{"formula": "Mg2Ag3Cd3", "sg": "P-6m2", "case": "gallium at the cadmium position (Ga(Cd)), 1 in 9", "xc": "r2SCAN meta-GGA", "remark": "doubtful", "substitutional energy [eV]": 0.09}
{"formula": "HfTi5N4O6", "sg": "Cm", "case": "zirconium at the titanium position (Zr(Ti)) (site 2 of 5), 1 in 15", "xc": "DFT (PBEsol)", "substitutional energy [eV]": -0.45}
{"formula": "TaZn3", "sg": "P4/mmm", "case": "copper at the zinc position (Cu(Zn)) (next to 4 Ta and 8 Zn), 1 in 24", "xc": "r2SCAN+SOC", "remark": "doubtful: it includes the strain energy of another functional's geometry", "substitutional energy [eV]": -0.21}
{"formula": "Mn", "sg": "I-43m", "case": "V substituting for Mn (site 1 of 4), 1 in 29", "xc": "DFT (PBEsol)", "remark": "doubtful", "substitutional energy [eV]": -0.59}
{"formula": "Ti2PdZn", "sg": "F-43m", "case": "scandium at the titanium position (Sc(Ti)) (next to 4 Pd and 4 Ti), 1 in 16", "xc": "DFT (PBEsol)", "substitutional energy [eV]": -0.09}
{"formula": "VCo3", "sg": "Pm-3m", "case": "Ru substituting for V, 1 in 8", "xc": "DFT (PBEsol)", "substitutional energy [eV]": 1.74}
{"formula": "WRuNi2", "sg": "I-4m2", "case": "gold at the ruthenium position (Au(Ru)), 1 in 8", "xc": "vdW-DF2", "remark": "doubtful: it includes the strain energy of another functional's geometry", "substitutional energy [eV]": 0.87}
{"formula": "Hf7C3", "sg": "R-3m", "case": "Sc substituting for Hf (site 2 of 4), 1 in 28", "xc": "MS-B86bl", "remark": "doubtful: it includes the strain energy of another functional's geometry", "substitutional energy [eV]": 0.91}
{"formula": "Ge3Si", "sg": "Pmma", "case": "antimony at the germanium position (Sb(Ge)) (site 1 of 3), 1 in 24", "xc": "DFT (PBEsol)", "remark": "doubtful", "substitutional energy [eV]": 0.86}
{"formula": "Fr2WOCl5", "sg": "I4mm", "case": "fluorine at the oxygen position (F(O)), 1 in 4", "xc": "DFT (PBEsol)", "remark": "doubtful: the cell isn't fully relaxed", "substitutional energy [eV]": 0.32}
{"formula": "Ir7Cu", "sg": "Fm-3m", "case": "lithium at the copper position (Li(Cu)), 1 in 4", "xc": "TM", "remark": "doubtful: it includes the strain energy of another functional's geometry", "substitutional energy [eV]": -0.94}
{"formula": "Ba2NiSi3", "sg": "P-62m", "case": "germanium at the silicon position (Ge(Si)) (site 1 of 2), 1 in 18", "xc": "HSE06 hybrid DFT", "substitutional energy [eV]": -0.11}